Calculations on an O atom (bonded to 3 Ga; 2.58 Å from the defect) at interstitial H (charge +1; as a hydroxyl; nearest metals Ga at 2.3 Å, Ga at 2.4 Å, Ga at 2.7 Å, Ga at 2.9 Å and Ga at 3.1 Å) in amorphous gallium zinc oxide with an atomic Ga:Zn ratio of 5:1 with HSE06 on r2SCAN geometries (remark: such values missed their lab check; a learned potential made the glass; the sign means little, as η is near 1) yield a quadrupole coupling C_Q of ¹⁷O of 4.67 MHz.
Calculations on an O atom (bonded to 2 In and 1 Ga; 3.97 Å from the defect) at an O vacancy (charge +2; the missing O was bonded to 1 In and 2 Ga; nearest metals Ga at 1.8 Å, In at 1.9 Å, Ga at 2.9 Å, Ga at 3.2 Å and In at 3.7 Å) in amorphous In-Ga oxide (In:Ga = 1:1) with LAK on r2SCAN geometries (remark: such values missed their lab check; a learned potential made the glass) yield a quadrupole coupling C_Q of ¹⁷O of 4.28 MHz.
Calculations on the reaction HF(g) → HF(surface, split or whole) on fluorinated anatase TiO2(101), with 5.2 terminal F and 5.2 bridging F per nm², after adsorbing 6.9 HF per nm² (1.16 nm² supercell) with rev-vdW-DF2//r2SCAN+rVV10 (remark: not checked against measurements; a rebuilt layer, which a real surface needn't reach) yield a mean reaction energy (from zero up to this coverage) of -0.71 eV and a mean reaction energy (from 5.2 per nm² up to this coverage) of -0.73 eV.
With G0W0@ωB97X-D3(BJ)//ωB97X-D3(BJ), we obtain for gaseous SnMe2(NH2) (name: amidodimethyltin) (remark: not checked against measurements) a binding energy of occupied level 7 (counted from the highest, with levels of like energy grouped) of 11.7 eV, a binding energy of occupied level 8 (counted from the highest, with levels of like energy grouped) of 14.0 eV, a binding energy of occupied level 9 (counted from the highest, with levels of like energy grouped) of 14.2 eV, a binding energy of occupied level 10 (counted from the highest, with levels of like energy grouped) of 15.0 eV, a binding energy of occupied level 11 (counted from the highest, with levels of like energy grouped) of 15.4 eV and a binding energy of occupied level 12 (counted from the highest, with levels of like energy grouped) of 15.8 eV.
With HISS, we obtain for an oxygen-for-nitrogen substitution complexed with a boron-for-silicon substitution in β-silicon nitride (P63/m) (at the N site with 3 Si neighbors (average distance 1.74 Å), spin moment 1 μB in the -1 charge state and 0 μB in the -2 charge state, with the -2 charge state in a metastable structure) (remark: one charge is never the lowest (negative U); the pair isn't bound at some charges; such values missed their lab check) an emission width at 0 K (hole capture at charge -2) of 0.88 eV.
Calculations on gaseous SiFI2 (name: fluorodiiodosilyl radical) with binary-encounter-Bethe (BEB) theory on G0W0 levels//ωB97X-D3(BJ) (remark: not checked against measurements) yield an electron-impact ionization rate coefficient (Maxwellian electrons, kT = 2 eV) of 6.9e-16 m³/s, an electron-impact ionization rate coefficient (Maxwellian electrons, kT = 3 eV) of 5e-15 m³/s, an electron-impact ionization rate coefficient (Maxwellian electrons, kT = 5 eV) of 2.8e-14 m³/s and an electron-impact ionization rate coefficient (Maxwellian electrons, kT = 10 eV) of 1.3e-13 m³/s.
Calculations on an O atom (bonded to 3 In and 2 Zn; 3.07 Å from the defect) at an O vacancy (charge +2; the missing O was bonded to 3 In and 1 Zn; nearest metals Zn at 2.0 Å, In at 2.4 Å, In at 2.5 Å, In at 2.6 Å and In at 3.3 Å) in amorphous In-Zn oxide (In:Zn = 2:1) with r2SCAN meta-GGA (remark: such values missed their lab check; a learned potential made the glass) yield a quadrupole coupling C_Q of ¹⁷O of -2.51 MHz and a field-gradient asymmetry η of 0.71.
With r2SCAN meta-GGA, we obtain for a Ge dangling bond with three Ge back-bonds in the near-interface region of Ge(001) covered by GeO2 (0.9 Å into the Ge from interface 1, total charge 0, reaction: among the atoms of Ge• + NH3, a step that breaks Ge-Ge and N-H and forms Ge-H and Ge-N) (remark: one path at one site in one model; a more direct path may be much lower; may include a change elsewhere in the stack; more than one step, with one saddle converged; not checked against measurements) a forward barrier of 2.34 eV.
With LAK on r2SCAN geometries, we obtain for an In atom (bonded to 6 O at 2.11 to 2.39 Å) in amorphous indium gallium oxide with an atomic In:Ga ratio of 2:1 (quenched structure 8, no defects) (remark: such values missed their lab check, which had only other elements; a learned potential made the glass) a quadrupole coupling C_Q of ¹¹⁵In of -213 MHz.
Calculations on an oxygen vacancy defect complexed with a strontium-for-hafnium substitution in ordered Hf0.5Zr0.5O2 (Pc) (polar orthorhombic phase, Hf and Zr in alternate (001) planes, charge -1, spin 1/2, on the O site with 2 Hf and 1 Zr at a mean 2.11 Å, about C1 symmetry, nucleus: Zr with 7 O at 2.04 to 2.27 Å, 3.53 Å from the atom with the most spin) with r2SCAN on HSE06 geometries (remark: the isotropic part is numerically unsure by about 3 MHz; the isotropic part lacks core polarization; in a test radical the isotropic part was over 25% off the all-electron value) yield an isotropic ⁹¹Zr hyperfine coupling a of -13.6 MHz.
With binary-encounter-Bethe (BEB) theory on G0W0 levels//ωB97X-D3(BJ), we obtain for gaseous CH2FO (name: fluoromethoxy radical) (remark: not checked against measurements) an electron-impact ionization rate coefficient (Maxwellian electrons, kT = 2 eV) of 2.5e-17 m³/s, an electron-impact ionization rate coefficient (Maxwellian electrons, kT = 3 eV) of 3.4e-16 m³/s, an electron-impact ionization rate coefficient (Maxwellian electrons, kT = 5 eV) of 3.3e-15 m³/s and an electron-impact ionization rate coefficient (Maxwellian electrons, kT = 10 eV) of 2.4e-14 m³/s.
With r2SCAN meta-GGA, we obtain for platinum dialuminide (PtAl2) (Fm-3m) (C1 (fluorite) structure, hydrostatic pressure held at 8 GPa, pulled along [100] with the remaining stresses relaxed to that hydrostatic state, stress and strain zeroed after pressurization) (remark: past the first instability in r2SCAN) a shortest Al-Al distance (among the unstrained crystal's neighbours, at the highest stress) of 2.49 Å, a longest Al-Al distance (among the unstrained crystal's neighbours, at the highest stress) of 4.57 Å, a shortest Pt-Al distance (among the unstrained crystal's neighbours, at the highest stress) of 2.88 Å and a longest Pt-Al distance (among the unstrained crystal's neighbours, at the highest stress) of 2.88 Å.
With BEEF-vdW on rescaled rev-vdW-DF2 geometries, we obtain for Mn in place of one Ru atom 3.9 Å below the stepped Ru(10-15) surface (remark: the same calculation in rev-vdW-DF2 missed its lab check on pure metals) a substitution energy (Mn taken from a free Mn atom, Ru returned to solid Ru) of -3.34 eV.
Calculations on a surface W atom (bonded to H and 10 W, and to C of the adsorbate; level with the adsorbate-free surface's top heavy atom; one of 2 alike) beside intact adsorbed MgCp2 on clean W(110) (adsorbate coverage of 0.88 per nm²) with r2SCAN on r2SCAN+rVV10 geometries (remark: partly dissociated, with a bond stretched by over 18%) yield a Bader charge of W (ground state) of 0.18 e and a Bader charge of W (with the core hole, counting its charge) of -0.42 e.
With r2SCAN+rVV10, we obtain for an F atom (bonded to Si; one of 2 alike) of intact adsorbed SiF2 on (2×1)-reconstructed Si(100) surface with one Si–OH and one Si–H per dimer, all Si–OH on the same side of the row (adsorbate coverage of 0.85 per nm²) (remark: the surface is metastable, as it has a lower form; at best metastable, as a reacted form is lower) a bond length F-Si of 1.65 Å and a height above the adsorbate-free surface's top heavy atom of -0.2 Å.
Calculations on the second transition state of F⁻ attack on the SiGe model cluster Si(GeH3)(OH)2-GeH3 in aqueous solution (Si–Ge cleavage pathway) (1 further explicit water, etchant at 1 mol/L, associative path; at this point: Si-Ge breaks) with ωB97M-V/SMD//B3LYP-D4 yield a Si-Ge Wiberg bond order (bond to the leaving group) of 0.32, an intrinsic atomic orbital charge on the central Si of 1.51 e and an intrinsic atomic orbital charge on the leaving Ge of -0.30 e.